PBEsol+SOC gives V_Al⁰ (site 5 of 7) in Al7P3As4 in R3m, No. 160 (42 atoms per supercell) (remark: doubtful: the moment doesn't fit the electron count, so bands are partly filled on this k-mesh) a calculated largest gap near E_F of 0.495 eV and a calculated HOMO-LUMO energy gap ΔE_HL of 0.000 eV.

rev-vdW-DF2 predicts that a nanosheet of alpha-TiCl3 in R-3, No. 148 (1 monolayer) has a cleavage energy E_cl of 0.2 J/m2.

HSE06 hybrid DFT gives the (001) surface plane of rock-salt GaTe in Fm-3m, No. 225 (17.4 Å thin film) an electronic DOS in a window of about ±0.2 eV centered on the Fermi energy of 0.312 states/eV per atom.

DFT (PBEsol) gives the (100) surface plane of ZrWGe in Pnma, No. 62 (14.0 Å thin film) an electronic DOS in a window of about ±0.2 eV centered on the Fermi energy of 0.552 states/eV per atom.

DFT (PBEsol) gives SrSiAs2O8 in C2/m, No. 12 (remark: without LO-TO splitting) a highest Γ-point phonon frequency of 931 cm^-1.

PBEsol+DMFT predicts that CsCl-type RhIn in Pm-3m has a largest persistent d-electron local moment in the paramagnet of 0.090 μB and a maximum equal-time d-shell moment of 1.143 μB.

HSE06 hybrid DFT gives Sr3Ga2Sn3 in P21/m, No. 11 a calculated HOMO-LUMO energy gap ΔE_HL of 0.000 eV.

DFT (PBEsol) gives Sc2Ti2Ge2N in I4/mmm, No. 139 a formation energy from the elements of -1.2 eV atom⁻¹.

MACE-MPA-0 (machine-learned potential) gives Cl_Br in bromargyrite (AgBr) (1 of 16 replaced) a substitution energy E_sub of -0.1 eV.

PET-MAD-S 1.6 (machine-learned potential) gives Sc5SiSe2S2 in C2/m, No. 12 a speed of sound (shear waves, polycrystal) of 3.770 km/s and an elastic Debye temperature θ_D of 462.1 K.

HSE06 hybrid DFT gives v_F⁰ in NaSrVF6 in P312, No. 149 (27 atoms per supercell) (remark: doubtful) a calculated largest gap near E_F of 3.240 eV.

DFT (PBEsol) predicts that the (010) surface plane of ordered Zr0.5Ti0.5N in C2/m, No. 12 (7.8 Å thin film) has a surface energy σ of 2.9 J/m2.

WC predicts that Ta2W in I4/mmm, No. 139 has a calculated energy gap of 0.0 eV.

DFT (PBEsol) predicts that Au_Rh (site 2 of 3) in Ca2RuRh3Si4 in P-4m2, No. 115 (1 of 12 replaced) has a substitution energy E_sub of 1.5 eV.

MS1 predicts that a (110)-cut slab of CoGaGe (film thickness ~10 Å, plane indexed on the ordered lattice, Ni replacing the outermost Co atoms) has a calculated energy gap of 0.0 eV.

r2SCAN+SOC gives Cs2ZnSnTe4 in I-42m a hole effective mass (harmonic mean over directions) of 0.496 m_e.